Simulation summary

diffusion of the Al self-interstitial along the coincidence interface of RuAl(110) with Si-terminated 3C-SiC(111), matched at 13:20 surface cells, rotated by 16.1°, SiC strained by 0.8% and -1.3% / RPBE (remark: the same calculation in r2SCAN missed its lab check; an idealized interface; the defect's lowest form includes an antisite, and might come apart) / energy of the defect at the boundary minus that of the same defect in bulk RuAl: -3.22 eV
4H-SiC (space group P6$_3$mc), pair made of a Si vacancy and C on the Si site (V$_{Si}$–C$_{Si}$), on the hexagonal site of Si and the quasi-cubic site of Si, net spin 3 μB at charge -1 and 2 μB at charge -2 / DD-r2SCAN (remark: the spin is unsure) / ΔQ (-1/-2): 0.71 amu^½ Å / max. atomic displacement, -1/-2: 0.05 angstrom
Bi_Zr in a-Ni$_{50}$Zr$_{50}$, mean over sites / RPBE on r2SCAN geometries (remark: not checked against measurements; a learned potential made the glass; only 2 sites gave a value; sites were chosen for an easy hop of the host's atom) / binding energy to a neighboring Zr vacancy (positive = attractive): 0.14 eV / activation barrier for a jump into an adjacent vacant Zr site: 0.20 eV
one Ca atom on free-standing monolayer 1H-MoSe2 with a vacancy of one Mo and all its six Se neighbours / rev-vdW-DF2 on r2SCAN+rVV10 geometries (remark: the same calculation in r2SCAN+rVV10 missed its lab check; the empty opening is metastable) / E$_{ads}$ at the most favorable site, referenced to the isolated atom, positive for binding: 5.02 eV / penetration transition-state energy vs. free atom: -4.81 eV / energy relative to an adatom on the pristine sheet at its deepest site: -4.00 eV / energy of the penetration transition state referenced to the adatom on the pristine sheet: -3.79 eV
ordered Hf$_{0.5}$Zr$_{0.5}$O$_2$ (space group Pc), pair made of a Ti atom occupying a Hf lattice site and a La atom occupying a Zr lattice site (Ti$_{Hf}$–La$_{Zr}$), polar orthorhombic phase, Hf and Zr in alternate (001) planes, charge 0, spin 1/2, about C1 symmetry, nucleus: O with 2 Zr at 2.05 to 2.18 Å and 1 Hf at 2.11 Å, 2.62 Å from the atom with the most spin / DD-PBE0 on HSE06 geometries (remark: a lower, rearranged state exists; the sign means little, as η is near 1) / ¹⁷O C$_Q$: 1.04 MHz
In-Ga-Zn oxide (amorphous, 3:1:2 metal atomic ratio), O atom (bonded to 3 In and 1 Ga; 3.21 Å from the defect) at an O vacancy holding one H (charge +1; as H on metal; the missing O was bonded to 1 In and 2 Zn; nearest metals Zn at 1.9 Å, Zn at 2.0 Å, In at 2.1 Å, In at 3.3 Å and Ga at 3.4 Å) / r2SCAN (remark: not checked against measurements; a learned potential made the glass; without the cell's charged background, about 0.2 eV higher per unit of positive charge; with the core hole its sign may differ) / O 1s BE shift (initial state only) vs. mean O BE of the defect-free film: 1.00 eV / initial-state chemical shift of the O 1s XPS binding energy from the same atom's defect-free value: 0.20 eV
amorphous In-Ga-Zn oxide (In:Ga:Zn = 1:4:1), O atom (bonded to 3 Ga; 3.78 Å from the defect) at an O vacancy holding one H (charge -1; as H on metal; the missing O was bonded to 2 Ga; nearest metals Ga at 1.9 Å, Ga at 2.3 Å, Zn at 2.6 Å, Ga at 2.9 Å and Zn at 3.0 Å) / r2SCAN (remark: not checked against measurements; a learned potential made the glass; metals trap two of the electrons, and in HSE06 such forms are almost never as stable as charge +1; without the cell's charged background, about 0.2 eV higher per unit of positive charge; with the core hole its sign may differ) / O 1s BE shift (initial state only) vs. mean O BE of the defect-free film: 0.16 eV / initial-state chemical shift of the O 1s XPS binding energy from the same atom's defect-free value: 0.16 eV
non-crystalline Ga-Zn oxide of metal composition Ga:Zn = 2:1, O atom (of those within 4 Å) whose 1s level changes most at an O vacancy holding one H (charge +1) / r2SCAN (remark: such values missed their lab check; a learned potential made the glass; some sites include a lasting rearrangement of the glass) / mean absolute nuclear quadrupole coupling constant C_Q of oxygen-17 across 25 sites: 4.97 MHz / smallest absolute ¹⁷O NQCC (C_Q) of 25 oxygen sites: 2.45 MHz / unsigned ¹⁷O QCC (C_Q), max. over 25 sites: 6.46 MHz / site-to-site variation in the absolute ¹⁷O quadrupole coupling constant C_Q (1σ, 25 sites): 1.14 MHz / ¹⁷O C_Q magnitude (mean of the 7 sites with 2 Ga and 1 Zn neighbors): 5.42 MHz / ¹⁷O C_Q magnitude (mean of the 3 sites with 2 Ga and 2 Zn neighbors): 2.76 MHz
TaSi2 (space group P6222), free-standing 0.47 nm diameter [0001] nanowire, 8 atoms per repeat, as Ta3Si5 / r2SCAN / average relaxation-induced bond strain with respect to the ideal as-cut geometry: -2.2 % / largest center-to-center distance between atoms across the nanowire: 3.6 angstrom
Sb_5/CoSi$_2$(111) (bare, Si-Co-Si-terminated), unreacted with the surface / r2SCAN+rVV10 (remark: this method missed its lab check) / total energy difference, heaped or upright configuration minus flat-lying configuration: 0.50 eV
GaAs, pair made of a Se atom occupying an As lattice site and As on the Ga site (Se$_{As}$–As$_{Ga}$), in its lowest form at each charge / r2SCAN / algebraically smallest eigenvalue of P$_{ij}$, the elastic dipole tensor, in the +1 charge state with E$_F$ at the valence-band edge (positive if the crystal expands): 1.1 eV / middle eigenvalue of the elastic dipole tensor, charge state +1, E$_F$ at the valence band maximum (positive for lattice expansion): 1.1 eV / highest elastic dipole principal value for the defect with charge +1, Fermi level at the top of the valence band (expansion positive): 14.6 eV
ZnO, Cu atom occupying a Zn lattice site (Cu$_{Zn}$), net spin 2 μB at charge +1 and 1 μB at charge 0 / DD-r2SCAN (remark: such values missed their lab check) / accepting-mode phonon energy ħΩ for charge state +1, along the +1/0 configuration coordinate: 38 meV / E(q = 0, R$_{eq}$ of q = +1) − E(q = 0, R$_{eq}$ of q = 0): 0.83 eV / S$_{HR}$ in charge state 0, from the geometry of charge state +1: 19 / accepting-mode phonon energy ħΩ for charge state 0, along the +1/0 configuration coordinate: 39 meV / emission FWHM at 0 K for electron capture in charge state +1: 0.47 eV